Computed values

Crystal	Symmetry	Case	Method	Lowest direct exciton binding energy [eV]	Lowest dipole-allowed exciton energy [eV]	Optical absorption threshold at 10 per micron [eV]	R at 589 nm [%]	Index of refraction at 589 nm
H₈TiN₂F₆	P-3m1, #164	at a pressure of 3 GPa	HSE06+BSE	3.340	4.966	4.901	5.698	1.627